{"formula": "hcp Ru (10-11)[1-210] symmetric tilt grain boundary containing F", "case": "0.66 nm² per solute atom", "xc": "DFT-PBEsol", "remark": "the same calculation in r2SCAN missed its lab check", "E_seg at the most favorable segregation site, relative to a substitutional site in bulk Ru (negative if bound) [eV]": -0.73}
{"formula": "P segregant at the N-terminated Ru(0001)/TiN(111) coincidence interface", "case": "solute substitution for Ru at a distance of 1.4 Å from the interface plane, one solute per 1.01 nm², 16:13 surface-cell coincidence, 13.9° rotation, strain on TiN 0.3% and 0.3%", "xc": "DFT-r2SCAN", "remark": "not checked against measurements; an idealized interface, with no sites tried inside the TiN", "E_seg vs. substitutional solute in bulk Ru (E_seg < 0: segregation favored) [eV]": -0.78}